DFT results

Li2SiAs2 (Fdd2), carriers: both | HSE06 | smallest vertical energy difference, up to 5 eV, between the electron band and the next band near the conduction band edge in HSE06 0.00 eV | hole mass mh along the lowest-mass direction with the HSE06 hybrid functional 0.51 m_0 | HSE06 hole effective mass along the heaviest direction 0.71 m_0 | assured hole DOS mass mdh calculated with the HSE06 hybrid functional 0.58 m_0 | hole Fermi surface complexity factor (HSE06) 0.9 | assured hole complexity factor calculated with the HSE06 hybrid functional 0.9